Computed values

Zr3AlN (Cmcm) / PBEsol / mean specific surface energy of the Wulff polyhedron 2.039 J/m^2 / percentage of total facet area from the dominant form in the equilibrium morphology 26 % / flatness of the equilibrium crystal shape 1.07 / elongation of the Wulff shape 1.02 / sphericity of the Wulff shape 0.95 / formation energy E_f of 5 nm NPs -0.796 eV per atom
Ag2HfTe3 (silver hafnium telluride) (C2/m, no. 12) / HSE06 / calculated minimum direct energy gap 1.18 eV / bandgap calculated with spin–orbit coupling (SOC) 0.91 eV
Ta2S (tantalum sulfide) (Pbcm, no. 57) / r²SCAN, for its lowest face / surface energy γ 0.70 J/m^2 / electron work function 4.53 eV
TiCu3Al intermetallic (R-3m, no. 166) / r2SCAN / G 41 GPa / Young's modulus 112 GPa
BeZnSn2As4 (beryllium zinc tin arsenide) (I-42m, no. 121) / the study of doping limits (r²SCAN, against HSE06's band edges) / n-type Fermi-level pinning position below the conduction band edge -0.39 eV / EF − EV at the p-type doping limit -0.18 eV
KCrF3 (I4/mcm) / r²SCAN+U / ΔHf -2.87 eV per atom
sphalerite-type cadmium selenide(001) / r2SCAN / surface energy σ 0.47 J/m^2
ordered As2Te1.5Se1.5 (Cm, no. 8) / optB86b-vdW / volume per atom 25.7 Å³ per atom